Calculated properties

According to r2SCAN, antimony dissolved at low concentration in SnCoFe2 (F-43m, cubic) has a ΔH_sol(Sb) of -0.06 eV, a solution energy of Sb referenced to its chemical potential at saturation of -0.02 eV and a change in supercell volume due to one Sb atom of -0.8 Å³.
At the r2SCAN level, Nb4MnLi3O12 (P1, triclinic) shows a maximum atomic magnetic moment μ_max of 4.03 μ_B, a magnetic polarization J of 0.22 T, a Fermi-level spin polarization magnitude of 68 % and an energy change from FM to the most stable non-FM ordering of 5 meV per magnetic atom.
At the r2SCAN level, Mn4Fe8Ge3Si (C2/m) shows a modulus of rigidity of 105 GPa and a modulus of elasticity of 256 GPa.
At the r2SCAN level, LaMgSi (Pnma) shows a mean atomic volume of 24.4 Å³/atom.